DFT results

PBEsol predicts that BaAg5Zn2 (010) [Immm] (11.4 Å film) has a work function of 3.70 eV.

r2SCAN+SOC predicts that the (11-20) surface of WMoGe2 [P-6m2] (6.3 Å film) (remark: doubtful: it includes the strain energy of another functional's geometry) has a surface energy of 2.19 J/m2.

PBEsol gives AgAu3Al4O8 [Imm2] a volume of 11.0 Å³/atom.

r2SCAN predicts that a neutral native N interstitial (N_i) in Ta4CN [C2/m] (36-atom cell, from the pure elements) has a formation energy of -1.17 eV.